Calculated properties

rhombohedral yttrium carbide (Y5C) (R-3m), fixed La5C cell | r²SCAN+D3(BJ) | wavenumber of the lowest-lying optical phonon at the Brillouin zone centre (negative if imaginary): 21.58 cm-1
tetragonal yttrium titanium antimonide (YTiSb) (P4/nmm) | DFT-PBEsol | wavenumber of the lowest-lying optical phonon at the Brillouin zone centre (negative if imaginary): 90.03 cm-1 | ρab (phonon-limited, 300 K): 32.72 μΩ·cm | 300 K lattice-scattering resistivity along c: 128.4 μΩ·cm | λep: 0.302 | electron mean free path λ (300 K): 4.013 nm
monoclinic Co2Ca2Ge2C (C2/m) | DFT-r2SCAN | wavenumber of the lowest-lying optical phonon at the Brillouin zone centre (negative if imaginary): 120.4 cm-1
orthorhombic tantalum tungsten carbide (Ta2W3C5) (Amm2) | MACE-MPA-0 (machine-learned potential) | wavenumber of the lowest-lying optical phonon at the Brillouin zone centre (negative if imaginary): 109.7 cm-1
tetragonal zinc indium selenide (ZnIn2Se4) (P-42m), (001) biaxial strain, ε = -1% | HISS | wavenumber of the lowest-lying optical phonon at the Brillouin zone centre (negative if imaginary): 59.97 cm-1
tetragonal Al-Ni-Cu compound AlNiCu4 (P4/mmm) | DFT-HSE06 | wavenumber of the lowest-lying optical phonon at the Brillouin zone centre (negative if imaginary): 119.0 cm-1
monoclinic ordered ZrSe0.75S1.25 (Cm), fixed Nb4Se3S5 cell | rVV10 | wavenumber of the lowest-lying optical phonon at the Brillouin zone centre (negative if imaginary): 38.50 cm-1
monoclinic ordered Sr0.5Ca0.5AlSiO4F (C2) | DFT-PBEsol | wavenumber of the lowest-lying optical phonon at the Brillouin zone centre (negative if imaginary): 66.83 cm-1 | ⟨ε∞⟩: 2.975 | mean long-wavelength refractive index: 1.725
L12 CoNi3 | rVV10 | wavenumber of the lowest-lying optical phonon at the Brillouin zone centre (negative if imaginary): 199.8 cm-1
rhombohedral potassium sodium lanthanum iodide (KNa2LaI6) (R3), (0001) biaxial strain, ε = +0.5% | DFT-PBEsol | wavenumber of the lowest-lying optical phonon at the Brillouin zone centre (negative if imaginary): 26.89 cm-1 | ⟨ε∞⟩: 3.535 | mean long-wavelength refractive index: 1.880 | optical anisotropy Δn (ne − no): 0.008
trigonal barium copper telluride (BaCu2Te2) (P-3m1) | DFT-HSE06 | wavenumber of the lowest-lying optical phonon at the Brillouin zone centre (negative if imaginary): 37.45 cm-1
D1a Ni4W, [110] axis strained uniaxially by -1.2% | PET-OMAD-S (machine-learned potential) | wavenumber of the lowest-lying optical phonon at the Brillouin zone centre (negative if imaginary): 174.7 cm-1
RhP (P63/mmc) | MACE-MPA-0 (machine-learned potential) | wavenumber of the lowest-lying optical phonon at the Brillouin zone centre (negative if imaginary): -60.64 cm-1
tetragonal tantalum fluoride (TaF4) (I4/mmm), (001) biaxial strain, ε = -2% | HSE06+D3(BJ) | wavenumber of the lowest-lying optical phonon at the Brillouin zone centre (negative if imaginary): 98.91 cm-1
orthorhombic iron aluminum fluoride (FeAlF5) (Immm) | DFT-HSE06 | wavenumber of the lowest-lying optical phonon at the Brillouin zone centre (negative if imaginary): 53.33 cm-1
monoclinic lithium lead chloride (LiPbCl3) (Pm) | DFT-PBEsol | wavenumber of the lowest-lying optical phonon at the Brillouin zone centre (negative if imaginary): 57.70 cm-1 | ⟨ε∞⟩: 3.343 | mean long-wavelength refractive index: 1.828